Calculated properties

When the etch step (*O)2SiF2 + CH2F2(g) → (*O)SiF3 + *OCH2F (CH2F2 breaking the Si-O back bond) on α-quartz SiO2(0001) with 9.7 geminal silanols per nm² (1.44 nm² cell) is calculated with rev-vdW-DF2//r2SCAN+rVV10 (remark: not checked against measurements), the adsorption energy E_ads before reaction (negative = exothermic) is -0.33 eV, the energy of the product state with respect to the non-interacting reactants is 1.47 eV and the energy of reaction from isolated reactants to product at the most favorable site sampled is 0.55 eV.

When the reaction SiH3CH3(g) → SiH2CH3* + H* (dissociative adsorption) at two neighbouring rebonded atoms at a step's foot (bare Si and bare Si) on 2×1-reconstructed Si(001) with rebonded SB steps, otherwise H-terminated (surface cell area 4.73 nm²) is calculated with RPBE//r2SCAN+rVV10 (remark: not checked against measurements), the E_ads before reaction (negative = bound) is 0.11 eV and the overall reaction energy, from the separated reactants to the product is -2.02 eV.